Simulation summary

compound & space group & system & functional & result \\
\hline
NbSiC2 & P3m1 & Ta substituting for Nb, 1 in 9 & GGA-PBEsol & substitutional energy -0.13 eV \\
NbC (niobium carbide) & - & (110)-cut slab, around 13 angstroms thick, outermost niobium swapped out for tungsten & RPBE & work function Φ 4.57 eV \\
PtSeTe(11-20) surface & P3m1 & 9.8 Å thick film & GGA-PBEsol & surface formation energy 0.95 J m⁻² \\
MgCdSe2 & P3m1 & - & GGA-PBE & direction-averaged hole mass mh (harmonic mean) 0.363 mₑ \\
Sr2TiRuO6 & I4/m & - & GGA-PBEsol & N(E) within ~0.4 eV of EF 0.302 states/eV per atom; spin polarization near EF -38.21 %; largest local magnetic moment (spin contribution) 1.320 Bohr magnetons \\
Ca6SiGeO2 & Imm2 & - & GGA-PBEsol & mean atomic volume 20.3 Å3/atom \\
AlIn3AsSb3 & R3m & - & GGA-PBEsol & longitudinal sound speed in the polycrystalline material 3.783 km/s; S-wave velocity of the polycrystalline material 2.044 km/s; θD^el 215.2 K \\
Hf2ReZn & Fm-3m & (110) surface, 9.2 Å film & GGA-PBEsol & surface formation energy 2.08 J m⁻² \\